Computed values

* KTi5Se8 (40-1) surface [No. 12], Se-terminated, with Ti beneath: r2SCAN electron work function 4.8 eV
* Rh8Zn5B4 (010) surface [No. 65], terminated by 2 Rh, with Rh beneath: r2SCAN electron work function 4.4 eV
* RhRuS4 (100) surface [No. 14], S-terminated, with Rh beneath: r2SCAN electron work function 4.7 eV
* BaPdAuIn2 (101) surface [No. 129], Au-terminated, with In beneath: r2SCAN electron work function 4.1 eV